Q: What does PBEsol ΔSCF on HSE06 geometries give for an As atom (bonded to 1 H at 1.50 Å, 1 As at 2.48 Å, 1 Ga at 2.57 Å and 1 In at 2.66 Å; 1.4 Å into the In0.5Ga0.5As from the interface) in a stack of Al2O3 on As-terminated In0.5Ga0.5As(001) (remark: atoms' shifts narrowly missed their lab check; one small model of the interface; the alloy is an ordered stand-in)?
A: The As 3d binding energy shift relative to the average inside the In0.5Ga0.5As layer is 0.80 eV, the As 3d core-level shift in the initial-state approximation, referenced to the mean line inside the In0.5Ga0.5As is 0.60 eV and the electronic relaxation contribution to the As 3d BE shift from the average over interior arsenic atoms of the In0.5Ga0.5As is 0.20 eV.

Q: What does r2SCAN-D4/SMD//B3LYP-D4 give for aqueous Ga–P hydrolysis (cluster: Ga(OH)2(H2O)-PH2, model for: GaP, reagent: H2O, assisting species: NH3) (3 additional explicit water molecules, 1 M etchant, hydrolysis) (remark: this method missed its lab check; in ωB97M-V/SMD it lies below a neighboring minimum, so is no barrier from that side; includes the metal's uptake of water; the metal may hold too few waters)?
A: The G(TS2) − G(separated reactants) for Ga–P bond breaking with H transfer at 25 °C is -4.5 kJ/mol.

Q: What does unimolecular rate theory on r2SCAN-D4//PBE0-D3(BJ) give for gaseous ZrBr3 (10 Pa in 100 Pa of N2) (remark: the same calculation in ωB97M-V missed its lab check on main-group rates; a ground state's spin is unsure)?
A: The upper bound on the total one-step unimolecular decomposition rate constant, as log10(k/s⁻¹), at 100 °C is -47.4, the upper bound on the total one-step unimolecular decomposition rate constant, as log10(k/s⁻¹), at 200 °C is -34.6, the upper bound on the total one-step unimolecular decomposition rate constant, as log10(k/s⁻¹), at 300 °C is -26.4 and the upper bound on the total one-step unimolecular decomposition rate constant, as log10(k/s⁻¹), at 400 °C is -20.7.

Task: estimate the PBEsol on rescaled r2SCAN geometries result for cleavage through a sheet of Al on Cu sites in the (111) plane of Cu (Fm-3m) (4.52 Al per nm² or 1 per 4 primitive cells of the plane, neutral cell, cut between atomic planes 2.06 Å apart) (remark: not checked against measurements).
Answer: change in work of separation per Al solute atom vs. the undoped crystal, without surface relaxation -0.22 eV, peak cohesive stress in unrelaxed cleavage, approximated by the stress at r2SCAN's peak-stress opening 22.6 GPa and relative shift of the maximum traction from the pure-crystal value, estimated at the opening of maximum traction in r2SCAN -4.6 %

Task: estimate the scalar-relativistic LDA result for an isolated pair of neutral Ga and Sr atoms (lowest electronic state found, relative to the separate atoms) (remark: not checked against measurements).
Answer: pair potential V(r) at r = 2 Å 2.970 eV, pair potential V(r) at r = 2.2 Å 1.011 eV, pair potential V(r) at r = 2.4 Å 0.007 eV and pair potential V(r) at r = 2.6 Å -0.425 eV

Task: estimate the ωB97M-V/C-PCM//B3LYP-D4 result for Si–N bond cleavage in Si(NH2)3-NHBH2 (a cluster model of SiBN) by HF in aqueous solution (3 added explicit waters, c(etchant) = 1 mol/L, along the associative path) (remark: this method missed its lab check).
Answer: Gibbs free energy of the reactant complex relative to the separated reactants at 25 °C 14.5 kJ/mol, ΔG‡(TS1) vs. separated reactants (Si–F formation, 25 °C) 17.1 kJ/mol, Gibbs free energy of the first intermediate (adduct) relative to the separated reactants at 25 °C -35.2 kJ/mol, TS2 free energy at 25 °C referenced to infinitely separated reactants (Si-O bond forming, 2 H transfers) 38.0 kJ/mol, Gibbs free energy of the second intermediate (adduct) relative to the separated reactants at 25 °C -48.1 kJ/mol and G_rel of TS3 (breaking Si···N bond, 2 H transfers, zero at separated reactants, 25 °C) 44.4 kJ/mol

Task: estimate the r2SCAN+rVV10//rev-vdW-DF2 result for the loss of one F atom from adsorbed AlF2 to the Al/Ni-terminated NiAl(110) surface, leaving AlF* and F* (remark: the same calculation in rev-vdW-DF2 missed its lab check).
Answer: energy barrier for the surface reaction from the adsorbed initial state 0.95 eV

Q: What does DFT (PBEsol) give for arsenic-substituted GaN in the wurtzite structure at an anion-site concentration of 8.33% (relaxed lattice, Ga48N44As4 simulation cell) (remark: the same calculation in r2SCAN+rVV10 missed its lab check)?
A: The in-plane optical dielectric constant (perpendicular to c) is 6.62 and the high-frequency relative permittivity ε∞ along c is 7.04.

Q: What does r2SCAN on r2SCAN+rVV10 geometries give for a C atom (in C6H17HfN2O; bonded to 3 H and N; 3.9 Å above the adsorbate-free surface's top heavy atom) of the adsorbed product of the step O-Hf(NEtMe)3* + H2O → O-Hf(NEtMe)2(OH)* + HNEtMe (earlier: Hf(NEtMe)4 binds at O-H and loses NEtMe as HNEtMe) on α-cristobalite SiO2(101) with 4.9 single silanols per nm² (coverage 0.61 per nm²) (remark: the product may have lower forms)?
A: The ground-state partial charge on C from Bader analysis is 0.38 e, the C Bader charge (core-hole state, incl. hole charge) is -0.74 e and the change in adsorbate Bader electron population from the ground state to the core-hole state (overestimates electron transfer) is 0.09.

Q: What does a collision-limit estimate on ωB97M(2)//PBE0-D3(BJ) give for the gas-phase reaction TiCl3(OEt) → TiCl3 + OEt (remark: not checked against measurements)?
A: The upper bound on log10(k∞/s⁻¹) at 200 °C is -25.6, the upper bound on log10(k∞/s⁻¹) at 300 °C is -17.7 and the upper bound on log10(k∞/s⁻¹) at 400 °C is -12.2.

Q: What does LAK on r2SCAN geometries give for an In atom (bonded to 6 O at 2.11 to 2.30 Å) in amorphous InGaZnO4 of low density (5.53 g/cm³) (defect-free, quenched sample 2) (remark: such values missed their lab check, which had only other elements; a learned potential made the glass)?
A: The ¹¹⁵In NMR quadrupolar coupling parameter C_Q is -125 MHz.

Q: What does harmonic transition-state theory on r2SCAN+rVV10//rev-vdW-DF2 give for the reaction AlH3(N(CH3)3)* → AlH2(N(CH3)3)* + H* on Al-terminated θ-CuAl2(001) precovered with 8.2 Cl per nm² (slab area 1.46 × 10⁻¹⁴ cm² per cell) (remark: the same calculation in rev-vdW-DF2 missed its lab check on clean surfaces' barriers; the saddle has no imaginary mode on a rigid slab; the surface itself rearranges; the layer rearranges into a higher form than its reference, and a lower one may exist; any barrier to entering the layer is left out; may be too fast, as any rise to the separated fragments isn't counted)?
A: The log10 of the reactive sticking coefficient at 300 °C, neglecting site blocking by the layer is 0.0.

Q: What does r2SCAN+rVV10 give for SiH2I2 adsorbed on Si(100)-(2×1):H with one H per dimer atom (1.18 nm² of surface per supercell)?
A: The minimum interatomic distance between Si of the adsorbed molecule and H of the substrate surface is 2.77 Å.

Q: What does LC-ωPBE-D3(BJ)/SMD//B3LYP-D4 give for Si–N bond cleavage in Si(CH2SiH3)(OH)2-NHSiH3 (a cluster model of SiCN) by HF in aqueous solution (3 added explicit waters, c(etchant) = 1 mol/L, along the associative path) (remark: this method missed its lab check; ωB97M-V's Si-N barriers are far below those from measured etch rates)?
A: The largest free energy barrier at 25 °C measured from the reactants or any preceding minimum is 53.3 kJ/mol and the log10 of the reaction rate per bond in 1/s from the Eyring equation at 25 °C with 1 M etchant is 3.5.

Q: What does TASK on r2SCAN geometries give for Mg-doped GaN (P63mc, 2.08% of Ga sites substituted, 9.2×10²⁰ cm⁻³) (regularly spaced neutral dopants, constrained to the pristine r2SCAN cell, no SO coupling) (remark: the same calculation in HSE06 missed its lab check)?
A: The Burstein–Moss shift of the undoped host at the same hole concentration in the rigid-band approximation is 0.235 eV, the rigid-band m*_opt of the dopant-free host at matched hole concentration is 1.41 mₑ and the unscreened plasma frequency ħω_p (rigid-band model of the undoped host, same hole density) is 0.946 eV.

Q: What does BEEF-vdW on rev-vdW-DF2 geometries give for an ordered monolayer of the carboxylic acid C12H24O3 (R-COOH → RCOO* + H*, R = 11-hydroxyundecyl, H* on a surface anion) on pristine α-Al2O3(0001) (coverage 2.56 molecules nm⁻², 1 per surface cell) (remark: this kind of calculation missed its lab check; such changes were mostly too negative)?
A: The Φ_coated − Φ_uncoated (step in E_vac at zero band bending) is -1.80 eV.

Task: estimate the PBEsol ΔSCF on HSE06 geometries result for an O atom (bonded to 2 Si at 1.62 Å with an angle of 121°; 5.1 Å into the amorphous SiO2 from the interface) in a stack of SiO2/Si0.75Ge0.25(110) system with the in-plane lattice parameter fixed to that of Si (remark: atoms' shifts narrowly missed their lab check; one small model of the interface).
Answer: O 1s BE shift (reference: mean peak position inside the amorphous SiO2 film) -0.08 eV, initial-state component of the oxygen 1s chemical shift from the mean peak position inside the amorphous SiO2 -0.08 eV and final-state contribution to the O 1s core-level shift relative to the mean line inside the amorphous SiO2 0.00 eV

Task: estimate the rev-vdW-DF2 result for the reaction of Sc(CH3CH(CH2)CH3)Cl2* with H* to form ScCl2* and CH3CH(CH3)CH3* on Al/Sc-terminated Al3Sc(111) (remark: this method puts whole depositions too far uphill).
Answer: ΔrE for separately adsorbed species -0.03 eV

Q: What does rev-vdW-DF2 give for Mo(NH2)(HF)F5 adsorbed on the Mo/N-terminated (001) surface of β-Mo2N (remark: some starts fell apart, so it may be short-lived)?
A: The Bader charge on the adsorbate (net) is -1.40 e, the work-function difference between the surface with and without the adsorbate, one adsorbate per 1.08 nm² is 0.79 eV and the highest harmonic wavenumber of the adsorbate is 3410 cm^-1.

Q: What does r2SCAN+rVV10 give for polar orthorhombic (Pca21) Hf0.5Zr0.5O2 with Ca on 3.12% of the cation sites and compensating vacancies on 1.56% of the O sites (film orientation (111), biaxial strain -1%, alloy model: one Zr16Hf15CaO63 SQS, domain state: single, tensor axes: 1 = long axis, 3 = P direction from the fluorite reference) (remark: not checked against measurements)?
A: The piezoelectric coefficient e33 is -1.58 C/m², the piezoelectric coefficient e31 is -1.10 C/m², the piezoelectric coefficient e32 is -1.66 C/m², the piezoelectric coefficient e15 is -0.14 C/m² and the piezoelectric coefficient e24 is 0.65 C/m².

Q: What does DD-PBE0 on HSE06 geometries give for Cu on Hf's site in HfZrO4 (Pc) (polar orthorhombic phase, Hf and Zr in alternate (001) planes, charge +1, spin 2, about C1 symmetry, nucleus: Zr with 7 O at 2.04 to 2.30 Å, 3.62 Å from the atom with the most spin) (remark: this charge is never the stable one; a lower, rearranged state exists)?
A: The net spin within the atom's Voronoi cell is 0.004 electrons.

Q: What does r2SCAN meta-GGA give for c-Si (Fd-3m) containing 1.5×10²¹ Tl atoms per cm³ on lattice sites (3.12 at.%) (regularly spaced neutral dopants, constrained to the pristine r2SCAN cell, no SO coupling) (remark: not checked against measurements)?
A: The number of free holes contributed by each dopant atom is 1.

Task: estimate the PBEsol on HSE06 geometries result for a vacancy of Al next to interstitial H in wurtzite AlN (P63mc) (charge 0, spin 1, about Cs symmetry, nucleus: Al with 4 N at 1.87 to 1.89 Å, 1.87 Å from the atom with the most spin, mean of 2 alike, the higher in isotropic coupling's size of 2 such) (remark: the isotropic part lacks core polarization).
Answer: isotropic hyperfine parameter a for ²⁷Al -11.3 MHz and ²⁷Al anisotropic hyperfine constant b (A∥ = a + 2b) 0.56 MHz

Q: What does r2SCAN+rVV10 give for one Rh atom on free-standing monolayer 1H-MoS2 with two S vacancies, one in each face and as close as they can be, at 6% biaxial tension (where it lands, in a periodic sheet of 79 atoms)?
A: The ε_HOMO relative to E_vac on the atom's side is -5.79 eV and the lowest unoccupied molecular orbital (LUMO) energy with respect to the vacuum on the atom's side of the sheet is -5.45 eV.

Q: What does scalar-relativistic ωB97M-V give for an isolated pair of neutral Lu and W atoms (lowest electronic state found, relative to the separate atoms) (remark: not checked against measurements; lacks spin-orbit coupling, which matters here)?
A: The pair potential V(r) at r = 1.8 Å is 3.750 eV, the pair potential V(r) at r = 2 Å is 0.487 eV and the pair potential V(r) at r = 2.2 Å is -0.622 eV.

Task: estimate the DFT (PBEsol) result for wurtzite-type GaN with calcium substituted on 8.33% and hafnium on 8.33% of the cation sites ((0001) film, biaxial strain ε = +2%, one Ga40Ca4Hf4N48 quasirandom cell, no domain walls) (remark: not checked against measurements).
Answer: piezoelectric coefficient e33 1.50 C/m², piezoelectric coefficient e31 -0.30 C/m², piezoelectric coefficient e15 -0.19 C/m² and clamped-film piezoelectric coefficient e31,f -0.87 C/m²

Task: estimate the HSE06 on r2SCAN geometries (VASP) result for V substituting for Ge at the (111) coherent twin boundary in Ge (Fd-3m) (charge state +1, relative to its bulk site) (remark: not checked against measurements; the charge may not stay on the guest).
Answer: site energy at 1.2 Å from the fault center (hexagonal stacking) 0.000 eV and segregation energy in a cubic-stacked layer 2.1 Å from the fault centre -0.020 eV

Task: estimate the transition-state theory with Eckart tunneling on PW6B95-D3(BJ)//ωB97X-D3(BJ) result for the gas-phase protolysis TiF4 + N2H4 → Ti(NH2NH)F3 + HF (remark: the same calculation in ωB97M-V missed its lab check on rates).
Answer: log10 of the bimolecular rate constant in cm³/(molecule·s) at 100 °C (high-pressure limit) -19.2, log10 of the bimolecular rate constant in cm³/(molecule·s) at 200 °C (high-pressure limit) -18.0, log10 of the bimolecular rate constant in cm³/(molecule·s) at 300 °C (high-pressure limit) -17.2 and log10 of the bimolecular rate constant in cm³/(molecule·s) at 400 °C (high-pressure limit) -16.7

Q: What does r2SCAN+rVV10 on rescaled PBEsol geometries give for the ledge along [001] on the (110)-oriented surface of RuAl (Pm-3m) (vicinal (210), terrace width = 6.3 Å, step height = 1 layer, unreconstructed, minimum-energy edge termination (PBEsol, midpoint μ), CN_min = 8 (Al), Al excess vs bulk + terraces = 0.5 atoms/period) (remark: this method missed its lab check; the unreconstructed terrace may be unstable against steps)?
A: The step formation energy per period at chemical potentials midway between the elemental limits is -267 meV, the step energy per unit length at chemical potentials midway between the pure-element limits is -89.6 meV/Å, the step formation energy per period in the Ru-rich limit (μ_Ru of pure Ru) is 83 meV and the step formation energy per period in the Al-rich limit (μ_Al of pure Al) is -617 meV.

Q: What does rev-vdW-DF2 give for the reaction AlClI2* → AlI2* + Cl* on Al/Co-terminated CoAl(110) (remark: this method missed its lab check; an adsorbate has partly split)?
A: The energy barrier for the surface reaction from the adsorbed initial state is 1.04 eV.

Task: estimate the PBEsol (partly with r2SCAN force constants) + T-matrix and Boltzmann transport result for tin substituting for hafnium in monoclinic HfO2 (isotropic average, with 1e20 neutral defects per cm³) (remark: the same calculation in r2SCAN missed its lab check; the host's anharmonic force constants fit less well than usual).
Answer: κL at 200 K 20.3 W/(m K), κL at 400 K 9.21 W/(m K) and κL at 600 K 6.18 W/(m K)

Q: What does r2SCAN meta-GGA give for Ti at the Σ11 (332)[1-10] symmetric tilt grain boundary in bcc Mo (substituting on the most compressed Mo site, one solute atom per 0.93 nm²) (remark: this method missed its lab check)?
A: The segregation energy relative to a substitutional site in bulk Mo (negative = favorable segregation) is 0.20 eV.